Simulation summary

compound & case & method & remark & result \\
\hline
gaseous Ge(CH2tBu)Cl3 & name: trichloro(neopentyl)germane & ωB97M-V//ωB97X-D3(BJ) & the ion is at best metastable & change in the cation's energy on relaxing from the neutral's geometry -0.73 eV \\
regular Al-O bond near the interface of Al2O3 on Al0.25Ga0.75N(0001) & 1.6 Å into the amorphous Al2O3 from interface 1, the Ga face, (0001), of Al0.25Ga0.75N against Al2O3, total charge 0, reaction: among the atoms of Al-O + H2O, a step that breaks Ga-O, O-Al, O-Al, Al-O and O-H and forms Ga-O, Al-O, O-H, O-Al, Al-O, Al-O and Al-O & HSE & one path at one site in one model; not checked against measurements & energy of the initial state relative to the neutral site alone and H2O in the gas 1.55 eV; energy of the final state relative to the neutral site alone and H2O in the gas 0.94 eV \\
gas-phase reaction HN(CH3)2 + cyclo[OSiH2OSiH2] → CH3N(CH3)SiH2OSiH2OH & second reactant: a molecular model of a siloxane ring of two Si; surface modeled: silica & ωB97M-V//ωB97X-D3(BJ) & not checked against measurements & reaction enthalpy at 298 K -88.8 kJ/mol; Gibbs energy of reaction at 100 °C and 1 bar -40.8 kJ/mol; Gibbs energy of reaction at 200 °C and 1 bar -26.9 kJ/mol; Gibbs energy of reaction at 300 °C and 1 bar -13.1 kJ/mol; Gibbs energy of reaction at 400 °C and 1 bar 0.7 kJ/mol \\
baddeleyite (ZrO$_{2}$) & osmium at the zirconium position (Os$_{Zr}$), μ$_{tot}$(q = +2) = 2 μB, μ$_{tot}$(q = +1) = 3 μB & DD-r2SCAN & - & mass-weighted displacement ΔQ between the charge states (+2/+1) 4.76 amu^½ Å; largest displacement of an atom between the charge states (+2/+1) 0.51 Å \\
bare (111) face of Cu & one impact of a neutral 25 eV Cl atom, incident along the normal, on a line that passes 0.71 Å from Cu at the top and 1.90 Å from Cu at the top, slab at 0 K & r2SCAN molecular dynamics & one trajectory, not a mean & greatest depth of the Cl (below the host's highest atom, negative above it) -0.82 Å; closest approach of the projectile to any Cu atom 1.38 Å; greatest recoil energy of any of the slab's Cu atoms 14.74 eV \\
amorphous form of InGaZnO$_{4}$ & O atom (bonded to 2 In, 1 Ga and 1 Zn; to 2 In and 1 Zn without the defect; 3.42 Å from the defect) at interstitial H (charge -1; as a hydroxyl; nearest metals Ga at 2.5 Å, Zn at 2.7 Å, In at 3.0 Å, In at 3.2 Å and Zn at 3.6 Å) & r²SCAN & not checked against measurements; a learned potential made the glass; metals trap two of the electrons, and in HSE06 such forms are almost never as stable as charge +1; includes a lasting rearrangement of the glass; without the cell's charged background, about 0.2 eV higher per unit of positive charge; with the core hole its sign may differ & initial-state O 1s binding-energy shift (relative to its element's mean in the defect-free film) 0.13 eV; initial-state O 1s binding-energy shift (relative to the same atom without the defect) 0.76 eV \\
amorphous In-Zn mixed oxide with a molar In-to-Zn ratio of 1:5 & Zn atom (with a share of the trapped electrons; neighbours O at 1.97, 1.98 and 2.00 Å; nearest metal In at 2.80 Å; 4.17 Å from the defect) at interstitial H (charge -1; as a hydroxyl; nearest metals Zn at 2.4 Å, Zn at 2.4 Å, Zn at 2.6 Å, Zn at 2.8 Å and Zn at 2.9 Å) & r2SCAN ΔSCF & not checked against measurements; a learned potential made the glass; it may ionize in a larger cell; metals trap two of the electrons, and in HSE06 such forms are almost never as stable as charge +1; includes a lasting rearrangement of the glass; without the cell's charged background, about 0.2 eV higher per unit of positive charge & core-level Zn 2p binding-energy shift (relative to its element's mean in the defect-free film) -0.03 eV \\
gaseous VF⁻ & quartet, anion of: vanadium monofluoride & ωB97X-D3(BJ) & - & V-F distance 1.844 Å \\
one H2 molecule on free-standing monolayer 1H-WS2 with one S vacancy in the upper face & - & RPBE-D3(0) on r2SCAN+rVV10 geometries & r2SCAN+rVV10 missed its lab check on the few such cases measured; the molecule can also react with the sheet & adsorption energy (in its physisorption well on the upper side, negative if bound) -0.106 eV \\
bare Mo(110) slab & reaction iPrOH → OiPr* + H* (by O-H scission; iPrOH = isopropanol), in-plane cell area 1.12 nm² & RPBE//r2SCAN+rVV10 & not checked against measurements & reaction energy (from the separated reactants to the adsorbed products) -1.40 eV \\
amorphous InGaZnO_x (In/Ga/Zn molar ratio 3/1/1) & O atom (bonded to 4 In at 2.09 to 2.40 Å), sample 4, generated by quenching, no defect introduced & r²SCAN & such values missed their lab check; a learned potential made the glass & quadrupole coupling C_Q of ¹⁷O 2.57 MHz; field-gradient asymmetry η 0.78 \\
amorphous In-Ga mixed oxide with a molar In-to-Ga ratio of 1:2 & H atom (neighbours In at 2.05 Å (which has 6 O), In at 2.19 Å (5 O); nearest O at 1.81 and 2.40 Å) at an O vacancy holding two H (charge +1; as two H on metals; the missing O was bonded to 1 In and 2 Ga; nearest metals Ga at 1.8 Å, In at 2.4 Å, In at 3.1 Å, Ga at 3.3 Å and Ga at 3.4 Å) & r²SCAN & a learned potential made the glass; this form is never the stable one in HSE06 & isotropic ¹H hyperfine coupling 797 MHz; principal ¹H hyperfine value (smallest in size) 792 MHz; principal ¹H hyperfine value (middle in size) 797 MHz; principal ¹H hyperfine value (largest in size) 802 MHz \\
gas-phase dissociative electron attachment e⁻ + HfCpBr → HfBr⁻ + Cp & - & PBE0-D3(BJ)//ωB97X-D3(BJ) & not checked against measurements; a ground state's spin is unsure & thermochemical threshold energy at 0 K 4.04 eV \\
amorphous InGaZnO_x (In/Ga/Zn molar ratio 1/3/2) & O atom (of a hydroxyl; neighbours Ga at 1.91 Å (which has 5 O), Zn at 2.38 Å (5 O), In at 2.44 Å (4 O); H at 0.988 Å; 0.99 Å from the defect) at interstitial H (charge -1; as a hydroxyl; nearest metals Ga at 2.4 Å, Ga at 2.5 Å, Zn at 2.6 Å, Zn at 2.7 Å and In at 2.8 Å) & r2SCAN ΔSCF & a learned potential made the glass; metals trap two of the electrons, and in HSE06 such forms are almost never as stable as charge +1; without the cell's charged background, about 0.2 eV higher per unit of positive charge & core-level O 1s binding-energy shift (relative to its element's mean in the defect-free film) -0.20 eV \\
two-atom system of uncharged Ni and Cd in free space & head-on impact, CM-frame energies, lowest electronic state obtained & scalar-relativistic Hartree-Fock & not checked against measurements & distance of closest approach (at 3 eV) 2.092 Å; distance of closest approach (at 10 eV) 1.692 Å; distance of closest approach (at 30 eV) 1.394 Å; distance of closest approach (at 100 eV) 1.100 Å; distance of closest approach (at 300 eV) 0.846 Å; distance of closest approach (at 1000 eV) 0.614 Å \\
amorphous InGaZnO_x (In/Ga/Zn molar ratio 2/2/1) & Zn atom (bonded to 5 O at 1.97 to 2.24 Å), sample 5, generated by quenching, no defect introduced & LAK on r2SCAN geometries & such values missed their lab check; a learned potential made the glass & quadrupole coupling C_Q of ⁶⁷Zn -13.0 MHz \\